Relaxed structures from a DFT study of SiH3 adsorbed on Si-terminated PtSi(011) (axes b < a < c) precovered with 5.7 F per nm²

They can include metastable forms and reference structures, such as a clean host or a free molecule. Learned potentials proposed many of the starting structures, and made any amorphous part.

A slab (F9H3Pt48Si49), relaxed in rev-vdW-DF2 with the first 48 atoms held:
109
Lattice="13.2958 0 0 -5.9615 11.8844 0 0 0 25" pbc="T T F"
Si 6.135 1.099 6
Si 12.101 1.52 6
Si 1.321 4.07 6
Si 7.286 4.491 6
Si -3.494 7.041 6
Si 2.472 7.462 6
Si 4.988 10.012 6
Si -2.342 10.433 6
Pt 3.877 0.831 6.859
Pt 8.06 2.352 6.859
Pt -0.938 3.802 6.859
Pt 3.245 5.323 6.859
Pt 7.544 6.773 6.859
Pt -1.569 8.294 6.859
Pt 2.729 9.744 6.859
Pt 6.912 11.265 6.859
Pt 10.164 0.376 7.21
Pt 1.167 1.826 7.21
Pt 5.35 3.347 7.21
Pt 9.648 4.797 7.21
Pt 0.535 6.318 7.21
Pt 4.834 7.768 7.21
Pt -4.279 9.289 7.21
Pt 0.019 10.739 7.21
Si 7.906 0.108 8.069
Si 10.422 2.658 8.069
Si 3.091 3.079 8.069
Si 5.607 5.629 8.069
Si -1.723 6.051 8.069
Si 0.793 8.601 8.069
Si 6.758 9.022 8.069
Si -4.021 11.572 8.069
Si 4.608 0.151 9.099
Si 7.124 2.701 9.099
Si -0.206 3.122 9.099
Si 2.31 5.672 9.099
Si 8.275 6.093 9.099
Si -2.505 8.643 9.099
Si 3.461 9.065 9.099
Si 5.977 11.615 9.099
Pt 0.567 0.984 9.958
Pt 4.866 2.433 9.958
Pt 9.049 3.955 9.958
Pt 0.051 5.405 9.958
Pt 4.234 6.926 9.958
Pt 8.533 8.376 9.958
Pt -0.58 9.897 9.958
Pt 3.719 11.347 9.958
Pt 2.124 3.443 10.247
Pt 6.933 0.453 10.251
Pt 11.177 1.961 10.286
Pt 6.363 4.929 10.302
Pt -2.681 6.394 10.256
Pt 1.551 7.895 10.268
Pt 5.79 9.381 10.264
Pt -3.262 10.897 10.291
Si 8.923 1.654 11.049
Si 2.86 1.318 11.138
Si 4.123 4.592 11.071
Si 6.508 7.247 11.091
Si -0.701 7.587 11.065
Si 1.706 10.201 11.073
Si 7.779 10.569 11.079
Si -1.936 4.257 11.171
Si 5.511 1.615 12.213
Si -0.53 1.213 12.293
Si 8.003 4.204 12.273
Si 0.645 4.589 12.304
Si 3.187 7.169 12.295
Si 9.157 7.57 12.28
Si -1.623 10.136 12.285
Si 4.361 10.531 12.296
Pt 1.453 2.34 12.902
Pt 10.454 0.974 13.043
Pt 10.002 5.38 13.032
Pt 0.376 11.297 13.035
Pt 7.805 1.905 13.123
Pt 5.657 3.883 13.115
Pt 2.989 4.901 13.072
Pt 0.827 6.912 13.052
Pt -1.837 7.851 13.136
Pt 5.183 8.333 13.07
Pt -3.956 9.885 13.057
Pt 7.206 6.367 13.181
Pt 2.401 9.338 13.175
Pt 6.656 10.805 13.158
Pt 3.614 0.463 13.251
Pt -1.246 3.416 13.478
Si 1.342 0.158 14.065
Si 9.712 3.171 14.086
Si 4.927 6.048 14.072
Si 7.432 8.669 14.104
Si 0.127 9.066 14.087
Si 2.606 11.642 14.089
Si -1.056 5.753 14.176
Si 4.37 2.412 14.536
F 3.263 3.123 15.474
F 5.373 1.802 15.635
F 9.273 3.272 15.627
F 4.612 6.193 15.638
F 1.111 0.252 15.651
F 7.69 8.501 15.678
F -0.147 9.211 15.658
F 2.835 11.51 15.669
Si -0.819 2.789 15.843
F -0.861 5.91 15.764
H 12.144 1.351 16.035
H 0.613 3.048 16.153
H -1.684 3.604 16.736

A slab (F9H3Pt48Si49), relaxed in rev-vdW-DF2 with the first 48 atoms held:
109
Lattice="13.2958 0 0 -5.9615 11.8844 0 0 0 25" pbc="T T F"
Si 6.135 1.099 6
Si 12.101 1.52 6
Si 1.321 4.07 6
Si 7.286 4.491 6
Si -3.494 7.041 6
Si 2.472 7.462 6
Si 4.988 10.012 6
Si -2.342 10.433 6
Pt 3.877 0.831 6.859
Pt 8.06 2.352 6.859
Pt -0.938 3.802 6.859
Pt 3.245 5.323 6.859
Pt 7.544 6.773 6.859
Pt -1.569 8.294 6.859
Pt 2.729 9.744 6.859
Pt 6.912 11.265 6.859
Pt 10.164 0.376 7.21
Pt 1.167 1.826 7.21
Pt 5.35 3.347 7.21
Pt 9.648 4.797 7.21
Pt 0.535 6.318 7.21
Pt 4.834 7.768 7.21
Pt -4.279 9.289 7.21
Pt 0.019 10.739 7.21
Si 7.906 0.108 8.069
Si 10.422 2.658 8.069
Si 3.091 3.079 8.069
Si 5.607 5.629 8.069
Si -1.723 6.051 8.069
Si 0.793 8.601 8.069
Si 6.758 9.022 8.069
Si -4.021 11.572 8.069
Si 4.608 0.151 9.099
Si 7.124 2.701 9.099
Si -0.206 3.122 9.099
Si 2.31 5.672 9.099
Si 8.275 6.093 9.099
Si -2.505 8.643 9.099
Si 3.461 9.065 9.099
Si 5.977 11.615 9.099
Pt 0.567 0.984 9.958
Pt 4.866 2.433 9.958
Pt 9.049 3.955 9.958
Pt 0.051 5.405 9.958
Pt 4.234 6.926 9.958
Pt 8.533 8.376 9.958
Pt -0.58 9.897 9.958
Pt 3.719 11.347 9.958
Pt 6.356 4.916 10.241
Pt -3.272 10.873 10.22
Pt 6.935 0.469 10.266
Pt 11.177 1.944 10.264
Pt 2.129 3.439 10.269
Pt -2.695 6.424 10.273
Pt 1.521 7.893 10.26
Pt 5.814 9.385 10.322
Si -1.957 4.269 11.048
Si 2.845 1.286 11.076
Si 8.934 1.638 11.075
Si 4.124 4.609 11.082
Si 6.589 7.229 11.09
Si -0.73 7.601 11.147
Si 1.705 10.203 11.061
Si 7.821 10.521 11.156
Si 4.371 10.518 12.243
Si -0.457 1.149 12.294
Si 5.521 1.595 12.282
Si 8.011 4.143 12.276
Si 0.718 4.558 12.278
Si 3.168 7.107 12.271
Si -1.577 10.073 12.3
Si 9.114 7.608 12.424
Pt 10.026 5.331 13.014
Pt 0.849 6.882 13.041
Pt 5.174 8.259 13.002
Pt -3.875 9.909 12.955
Pt 10.482 0.927 13.055
Pt 1.524 2.334 13.066
Pt -1.247 3.349 13.119
Pt 5.664 3.885 13.052
Pt 7.259 6.259 13.103
Pt 2.418 9.308 13.134
Pt 0.391 11.272 13.053
Pt 3.59 0.417 13.153
Pt 7.821 1.868 13.159
Pt 3.009 4.834 13.168
Pt 6.677 10.793 13.248
Pt -1.831 7.826 13.413
Si 1.313 0.052 14.12
Si 3.775 2.688 14.1
Si 9.783 3.104 14.069
Si -1.002 5.633 14.071
Si 5.02 6.059 14.062
Si 2.624 11.608 14.089
Si 0.175 9.047 14.157
Si 6.061 9.294 14.983
F 9.55 3.257 15.649
F -0.761 5.328 15.628
F 4.788 6.183 15.648
F 1.237 0.213 15.717
F 4.011 2.514 15.676
Si -2.761 8.016 15.705
F 0.164 9.27 15.749
F 2.789 11.477 15.674
H 9.307 7.183 15.809
F 7.142 8.487 15.834
H -3.086 9.442 16.004
F 4.947 9.68 16.055
H -1.747 7.53 16.68

A slab (F9H3Pt48Si49), relaxed in rev-vdW-DF2 with the first 48 atoms held:
109
Lattice="13.2958 0 0 -5.9615 11.8844 0 0 0 25" pbc="T T F"
Si 6.135 1.099 6
Si 12.101 1.52 6
Si 1.321 4.07 6
Si 7.286 4.491 6
Si -3.494 7.041 6
Si 2.472 7.462 6
Si 4.988 10.012 6
Si -2.342 10.433 6
Pt 3.877 0.831 6.859
Pt 8.06 2.352 6.859
Pt -0.938 3.802 6.859
Pt 3.245 5.323 6.859
Pt 7.544 6.773 6.859
Pt -1.569 8.294 6.859
Pt 2.729 9.744 6.859
Pt 6.912 11.265 6.859
Pt 10.164 0.376 7.21
Pt 1.167 1.826 7.21
Pt 5.35 3.347 7.21
Pt 9.648 4.797 7.21
Pt 0.535 6.318 7.21
Pt 4.834 7.768 7.21
Pt -4.279 9.289 7.21
Pt 0.019 10.739 7.21
Si 7.906 0.108 8.069
Si 10.422 2.658 8.069
Si 3.091 3.079 8.069
Si 5.607 5.629 8.069
Si -1.723 6.051 8.069
Si 0.793 8.601 8.069
Si 6.758 9.022 8.069
Si -4.021 11.572 8.069
Si 4.608 0.151 9.099
Si 7.124 2.701 9.099
Si -0.206 3.122 9.099
Si 2.31 5.672 9.099
Si 8.275 6.093 9.099
Si -2.505 8.643 9.099
Si 3.461 9.065 9.099
Si 5.977 11.615 9.099
Pt 0.567 0.984 9.958
Pt 4.866 2.433 9.958
Pt 9.049 3.955 9.958
Pt 0.051 5.405 9.958
Pt 4.234 6.926 9.958
Pt 8.533 8.376 9.958
Pt -0.58 9.897 9.958
Pt 3.719 11.347 9.958
Pt 6.942 0.465 10.236
Pt 11.187 1.955 10.314
Pt 2.11 3.442 10.264
Pt 6.359 4.927 10.269
Pt -2.676 6.389 10.26
Pt 1.555 7.923 10.294
Pt 5.789 9.371 10.26
Pt -3.27 10.872 10.268
Si 2.846 1.307 11.069
Si 8.935 1.635 11.053
Si 4.107 4.622 11.07
Si 6.519 7.234 11.074
Si -0.699 7.587 11.075
Si 1.72 10.223 11.132
Si 7.775 10.568 11.064
Si -1.944 4.256 11.186
Si 4.358 10.514 12.221
Si -0.508 1.244 12.301
Si 5.492 1.625 12.274
Si 8.011 4.211 12.283
Si 0.65 4.604 12.317
Si 3.178 7.163 12.298
Si 9.164 7.547 12.285
Si -1.651 10.11 12.278
Pt 0.325 11.262 12.898
Pt 5.178 8.324 13.048
Pt -3.982 9.869 13.036
Pt 10.459 0.908 13.104
Pt 7.806 1.931 13.056
Pt 1.493 2.39 13.051
Pt 5.647 3.941 13.054
Pt 2.973 4.869 13.146
Pt 10.017 5.367 13.053
Pt 0.846 6.926 13.07
Pt -1.834 7.839 13.143
Pt 6.655 10.819 13.145
Pt 3.531 0.424 13.157
Pt 7.201 6.364 13.172
Pt 2.45 9.383 13.268
Pt -1.227 3.41 13.491
Si 1.293 0.118 14.08
Si 3.763 2.723 14.082
Si 9.714 3.11 14.061
Si 4.933 6.09 14.096
Si 7.42 8.661 14.094
Si 0.16 9.111 14.077
Si -1.044 5.76 14.192
Si 3.173 11.348 14.537
F 8.031 0.165 15.486
F 9.262 3.223 15.599
F -0.196 9.288 15.63
F 4.192 10.754 15.634
F 1.145 0.18 15.676
F 3.976 2.565 15.663
F 4.66 6.218 15.67
F 7.658 8.52 15.672
F -0.827 5.9 15.779
Si -0.804 2.79 15.856
H 12.208 1.34 16.038
H 0.62 3.085 16.188
H -1.699 3.575 16.743

A slab (F9H3Pt48Si49), relaxed in rev-vdW-DF2 with the first 48 atoms held:
109
Lattice="13.2958 0 0 -5.9615 11.8844 0 0 0 25" pbc="T T F"
Si 6.135 1.099 6
Si 12.101 1.52 6
Si 1.321 4.07 6
Si 7.286 4.491 6
Si -3.494 7.041 6
Si 2.472 7.462 6
Si 4.988 10.012 6
Si -2.342 10.433 6
Pt 3.877 0.831 6.859
Pt 8.06 2.352 6.859
Pt -0.938 3.802 6.859
Pt 3.245 5.323 6.859
Pt 7.544 6.773 6.859
Pt -1.569 8.294 6.859
Pt 2.729 9.744 6.859
Pt 6.912 11.265 6.859
Pt 10.164 0.376 7.21
Pt 1.167 1.826 7.21
Pt 5.35 3.347 7.21
Pt 9.648 4.797 7.21
Pt 0.535 6.318 7.21
Pt 4.834 7.768 7.21
Pt -4.279 9.289 7.21
Pt 0.019 10.739 7.21
Si 7.906 0.108 8.069
Si 10.422 2.658 8.069
Si 3.091 3.079 8.069
Si 5.607 5.629 8.069
Si -1.723 6.051 8.069
Si 0.793 8.601 8.069
Si 6.758 9.022 8.069
Si -4.021 11.572 8.069
Si 4.608 0.151 9.099
Si 7.124 2.701 9.099
Si -0.206 3.122 9.099
Si 2.31 5.672 9.099
Si 8.275 6.093 9.099
Si -2.505 8.643 9.099
Si 3.461 9.065 9.099
Si 5.977 11.615 9.099
Pt 0.567 0.984 9.958
Pt 4.866 2.433 9.958
Pt 9.049 3.955 9.958
Pt 0.051 5.405 9.958
Pt 4.234 6.926 9.958
Pt 8.533 8.376 9.958
Pt -0.58 9.897 9.958
Pt 3.719 11.347 9.958
Pt 5.8 9.386 10.239
Pt 6.936 0.469 10.261
Pt 11.177 1.952 10.271
Pt 2.127 3.445 10.28
Pt 6.347 4.953 10.288
Pt -2.688 6.399 10.252
Pt 1.552 7.892 10.273
Pt -3.263 10.861 10.293
Si 2.855 1.298 11.071
Si 8.929 1.649 11.074
Si -1.951 4.257 11.072
Si 6.534 7.248 11.119
Si -0.692 7.586 11.059
Si 1.707 10.211 11.07
Si 7.796 10.532 11.073
Si 4.093 4.64 11.172
Si 9.18 7.55 12.214
Si -0.47 1.219 12.293
Si 5.521 1.641 12.278
Si 7.999 4.173 12.285
Si 0.728 4.575 12.308
Si 3.175 7.099 12.309
Si -1.612 10.126 12.282
Si 4.353 10.528 12.279
Pt 5.145 8.283 12.879
Pt 1.544 2.382 13.042
Pt 10 5.344 13.009
Pt 0.377 11.309 13.05
Pt 10.476 0.954 13.07
Pt 5.679 3.96 13.06
Pt 0.84 6.881 13.053
Pt -1.812 7.837 13.13
Pt -3.959 9.812 13.118
Pt 6.677 10.841 13.083
Pt 3.563 0.41 13.153
Pt 7.817 1.886 13.16
Pt -1.256 3.382 13.171
Pt 7.277 6.397 13.242
Pt 2.392 9.321 13.161
Pt 2.997 4.895 13.47
Si 1.289 0.102 14.061
Si 3.83 2.699 14.093
Si 9.768 3.115 14.095
Si -1.095 5.686 14.081
Si 0.134 9.07 14.083
Si 2.623 11.617 14.097
Si 5.025 6.172 14.158
Si 8.023 8.348 14.528
F 6.92 9.066 15.464
F 0.991 0.277 15.628
F 4.111 2.363 15.638
F 9.018 7.723 15.628
F 9.503 3.283 15.666
F -0.995 5.621 15.679
F 4.946 6.496 15.732
F -0.136 9.195 15.658
F 2.838 11.445 15.676
Si 2.246 5.036 15.831
H 1.067 4.145 16.013
H 1.877 6.445 16.146
H 3.338 4.589 16.734

A slab (F9Pt48Si48), relaxed in rev-vdW-DF2 with the first 48 atoms held:
105
Lattice="13.2958 0 0 -5.9615 11.8844 0 0 0 25" pbc="T T F"
Si 6.135 1.099 6
Si 12.101 1.52 6
Si 1.321 4.07 6
Si 7.286 4.491 6
Si -3.494 7.041 6
Si 2.472 7.462 6
Si 4.988 10.012 6
Si -2.342 10.433 6
Pt 3.877 0.831 6.859
Pt 8.06 2.352 6.859
Pt -0.938 3.802 6.859
Pt 3.245 5.323 6.859
Pt 7.544 6.773 6.859
Pt -1.569 8.294 6.859
Pt 2.729 9.744 6.859
Pt 6.912 11.265 6.859
Pt 10.164 0.376 7.21
Pt 1.167 1.826 7.21
Pt 5.35 3.347 7.21
Pt 9.648 4.797 7.21
Pt 0.535 6.318 7.21
Pt 4.834 7.768 7.21
Pt -4.279 9.289 7.21
Pt 0.019 10.739 7.21
Si 7.906 0.108 8.069
Si 10.422 2.658 8.069
Si 3.091 3.079 8.069
Si 5.607 5.629 8.069
Si -1.723 6.051 8.069
Si 0.793 8.601 8.069
Si 6.758 9.022 8.069
Si -4.021 11.572 8.069
Si 4.608 0.151 9.099
Si 7.124 2.701 9.099
Si -0.206 3.122 9.099
Si 2.31 5.672 9.099
Si 8.275 6.093 9.099
Si -2.505 8.643 9.099
Si 3.461 9.065 9.099
Si 5.977 11.615 9.099
Pt 0.567 0.984 9.958
Pt 4.866 2.433 9.958
Pt 9.049 3.955 9.958
Pt 0.051 5.405 9.958
Pt 4.234 6.926 9.958
Pt 8.533 8.376 9.958
Pt -0.58 9.897 9.958
Pt 3.719 11.347 9.958
Pt 2.133 3.441 10.242
Pt 6.937 0.458 10.259
Pt 11.176 1.956 10.276
Pt 6.369 4.926 10.302
Pt -2.696 6.412 10.262
Pt 1.548 7.895 10.27
Pt 5.791 9.38 10.264
Pt -3.261 10.893 10.297
Si 2.87 1.31 11.134
Si 8.931 1.646 11.067
Si -1.963 4.273 11.076
Si 4.13 4.592 11.075
Si 6.511 7.244 11.093
Si -0.702 7.592 11.076
Si 1.705 10.203 11.075
Si 7.784 10.563 11.085
Si 5.515 1.611 12.223
Si -0.505 1.195 12.284
Si 8.01 4.188 12.29
Si 0.681 4.594 12.279
Si 3.199 7.171 12.295
Si 9.172 7.58 12.295
Si -1.626 10.135 12.298
Si 4.366 10.533 12.297
Pt 1.474 2.346 12.898
Pt 0.377 11.294 13.045
Pt 10.469 0.962 13.07
Pt 7.817 1.898 13.145
Pt 5.664 3.877 13.126
Pt 3.001 4.906 13.078
Pt 9.999 5.369 13.062
Pt 0.837 6.907 13.065
Pt 5.199 8.334 13.064
Pt -3.956 9.893 13.088
Pt -1.278 3.396 13.172
Pt 7.223 6.361 13.181
Pt -1.823 7.844 13.16
Pt 2.404 9.334 13.171
Pt 6.666 10.807 13.165
Pt 3.607 0.467 13.266
Si 1.321 0.2 14.087
Si 9.761 3.126 14.1
Si -1.05 5.692 14.1
Si 4.942 6.05 14.072
Si 7.439 8.667 14.109
Si 0.136 9.066 14.1
Si 2.616 11.631 14.101
Si 4.36 2.414 14.545
F 3.246 3.12 15.476
F 0.973 0.381 15.642
F 5.363 1.806 15.646
F 4.633 6.206 15.638
F 9.48 3.262 15.671
F -0.827 5.533 15.679
F 7.677 8.489 15.684
F -0.13 9.208 15.673
F 2.829 11.48 15.681
